Calculated properties

Calculations on rhombohedral Mn₃CuV₄O₁₂ (manganese copper vanadium oxide) in R-3 with PBE+U yield a volume of 10.4 Å³/atom.
With DFT-PBE, we obtain for Fe4CoNi in Pm (+4.5% shear strain between [100] and [010]) a magnetic moment of 2.06 Bohr magnetons per atom.
With DFT-PBEsol, we obtain for Nb3Mo3Al2 in R32 (+1% biaxial strain in the (0001) plane) a N(E) within ~0.2 eV of EF of 0.929 states/eV per atom, a strain energy of 2.731 meV/atom and an avg. in-plane stress (+ = tension) of 2.988 GPa.
With MACE-MPA-0 (machine-learned potential), we obtain for orthorhombic BaPbCu₂O₄ (barium lead copper oxide) in Amm2 a lowest zone-centre optic mode frequency (negative when imaginary) of -145.3 cm-1.
Calculations on trigonal InGa₇P₈ (indium gallium phosphide) in P3m1 (+2% isotropic strain within the (0001) plane) with PET-OMat-S (machine-learned potential) yield a strain energy of 8.878 meV/atom and an avg. in-plane stress (+ = tension) of 3.127 GPa.
With PET-OMAD-S+D3(BJ) (machine-learned potential), we obtain for tetragonal ZrSi₃O₈ in P-4m2 a volume of 19.9 Å³/atom.
With DFT-PBEsol, we obtain for BaPbZr2O6 in Pmm2 (+0.5% uniaxial strain along [001]) a volume of 14.5 Å³/atom.
Calculations on cubic TlCr₃F₁₀ (thallium chromium fluoride) in Fm-3m with PBE+U yield an enthalpy of formation of -2.49 eV per atom.